First-principles data

* Mg$_2$Zn$_2$TeSe$_3$ [R3m]: PW91 (remark: doubtful: it includes the strain energy of another functional's geometry) energy of mixing from MgZnSe2 and MgZnTe2 in the R3m structure 42.83 meV/atom